Computed values

Calculations on Mo Σ9(221) GB (form II) with r2SCAN (on a learned potential's structure, cutoff ev: 500, lead ang: 30, mesh ang: 28, transmission mesh ang: 130) yield a specific resistance of 0.943 fΩ m².